r2SCAN meta-GGA predicts that cubic Cu₃HfSe₄ [P4̄3m, cubic] has a theoretical density of 6.166 g/cm3, an average nearest-neighbor distance of 2.487 Å, a lattice constant a of 5.693 Å and a mean Se–neighbor distance (4 nearest neighbors) of 2.491 Å.
r2SCAN meta-GGA gives cubic CoCu₄Ta [F4̄3m, cubic] (remark: doubtful: a missing or small moment may come from starting with too little spin, or none) a theoretical density of 11.23 g/cm3, an average nearest-neighbor distance of 2.474 Å, a lattice constant a of 6.635 Å and a mean Co-site bond distance (CN = 16) of 2.780 Å.